{"formula": "PbK4Si2Se6", "sg": "C2", "xc": "r2SCAN+rVV10", "average atomic basin volume of potassium from Bader analysis [Å³]": 21.7, "average atomic basin volume of lead from Bader analysis [Å³]": 27.6, "average atomic basin volume of silicon from Bader analysis [Å³]": 11.2, "average atomic basin volume of selenium from Bader analysis [Å³]": 40.6}
{"formula": "CaAsF7", "sg": "P-1", "xc": "r2SCAN", "average atomic basin volume of calcium from Bader analysis [Å³]": 12.0, "average atomic basin volume of arsenic from Bader analysis [Å³]": 5.0, "average atomic basin volume of fluorine from Bader analysis [Å³]": 13.7}